First-principles data

With PBE0-D3(BJ), we obtain for the gas-phase reaction S(OtBu)2 → S(OH)(OtBu) + Me2C=CH2 (remark: not checked against measurements) a ΔH(298 K) of reaction of 79.4 kJ mol⁻¹ and a reaction entropy ΔSr (298 K, 1 bar) of 195 J/(mol K).
Calculations on the gas-phase reaction La(iPr)3 → LaH(iPr)2 + propene with CCSD(T)//PBE0-D3(BJ) (remark: not checked against measurements) yield a ΔH(298 K) of reaction of 108.2 kJ mol⁻¹.
With PW6B95-D3(BJ)//ωB97X-D3(BJ), we obtain for the vapor-phase conversion of WF6 to W(N(CH3)2)F5 by protonolysis with HN(CH3)2 (byproduct HF) (remark: the same calculation in ωB97M-V missed its lab check on transition metals' reaction enthalpies) a molar reaction enthalpy ΔrH at T = 298 K of 10.9 kJ mol⁻¹.
Calculations on the gas-phase reaction MoCl5 + Si(OCH3)(OSiH3)3 → Mo(OSi(OSiH3)3)Cl4 + CH3Cl (second reactant: a molecular model of a methoxy group; surface modeled: silica) with ωB97M-V//ωB97X-D3(BJ) (remark: not checked against measurements) yield a molar reaction enthalpy ΔrH at T = 298 K of -78.0 kJ mol⁻¹, a molar Gibbs energy change on reaction at 100 °C and a pressure of 1 bar of -58.9 kJ mol⁻¹, a molar Gibbs energy change on reaction at 200 °C and a pressure of 1 bar of -54.2 kJ mol⁻¹, a molar Gibbs energy change on reaction at 300 °C and a pressure of 1 bar of -49.7 kJ mol⁻¹ and a molar Gibbs energy change on reaction at 400 °C and a pressure of 1 bar of -45.3 kJ mol⁻¹.